Computed values

CCSD(T)//ωB97X-D3(BJ) gives the gas-phase dissociation RuBr2(CO) → RuBr2 + CO (remark: not checked against measurements) a BDE at 0 K of 1.31 eV.

PBE0-D3(BJ)//ωB97X-D3(BJ) gives the gas-phase dissociation C5Me5H → C5Me5 + H (parent molecule: pentamethylcyclopentadiene) (remark: not checked against measurements) a BDE at 0 K of 3.12 eV.

B2GP-PLYP-D3(BJ)//ωB97X-D3(BJ) gives the Fe(CO)3 + N2 dissociation channel of the isolated Fe(CO)3(N2) molecule (remark: not checked against measurements; spin-contaminated) a BDE at 0 K of 0.36 eV.

B2GP-PLYP-D3(BJ)//ωB97X-D3(BJ) predicts that the gas-phase dissociation HfCl3(NHMe) → HfCl3 + NHMe (remark: not checked against measurements) has a BDE at 0 K of 4.49 eV.

PBE0-D3(BJ)//ωB97X-D3(BJ) predicts that the gas-phase dissociation GaMe2Ph → GaMePh + CH3 (remark: not checked against measurements) has a BDE at 0 K of 3.18 eV.

r²SCAN-D4//ωB97X-D3(BJ) predicts that the vapor-phase elimination of atomic O from CoOF to give CoF (remark: not checked against measurements; a ground state's spin is unsure) has a BDE at 0 K of 5.01 eV.

r²SCAN-D4//ωB97X-D3(BJ) predicts that the vapor-phase elimination of atomic O from SeO2Br to give SeOBr (remark: not checked against measurements) has a BDE at 0 K of 2.69 eV.

ωB97M-V//ωB97X-D3(BJ) predicts that the gas-phase dissociation SiF2(OSiH3) → SiF2 + SiH3O (remark: not checked against measurements) has a BDE at 0 K of 3.40 eV.